| compound | symmetry | theory | remark | result |
|---|---|---|---|---|
| monoclinic ordered Ti$_2$As$_{0.5}$Sb$_{0.5}$Bi | P2/m, #10 | PET-MAD-S 1.6 (machine-learned potential) | - | heat of formation -0.41 eV/atom |
| hexagonal Ti$_2$S | P6$_3$/mmc, #194 | DFT-HSE06 | without LO-TO splitting | top zone-centre optical mode 372 cm⁻¹ |